{"formula": "ZrZnInAl", "sg": "Pmmm", "case": "neutral In vacancy, 32-atom cell", "xc": "DFT (PBEsol)", "density of states within about 0.4 eV of the Fermi level [states/eV per atom]": 0.305}
{"formula": "Ti4N3", "sg": "I4/mmm", "case": "C substituting for N (site 2 of 2), 6.67% C", "xc": "DFT (r2SCAN)", "density of states within about 0.4 eV of the Fermi level [states/eV per atom]": 0.535}
{"formula": "CCr3Ge", "sg": "Cmcm", "xc": "hybrid DFT (HSE06)", "remark": "doubtful: the cell isn't fully relaxed", "density of states within about 0.4 eV of the Fermi level [states/eV per atom]": 0.284, "spin polarisation near the Fermi level [%]": 1.74, "largest spin moment on one atom [μB]": 3.153}
{"formula": "CaLaPt4", "sg": "F-43m", "case": "platinum-site gold, 1 out of 16", "xc": "DFT-LDA", "density of states within about 0.4 eV of the Fermi level [states/eV per atom]": 0.560}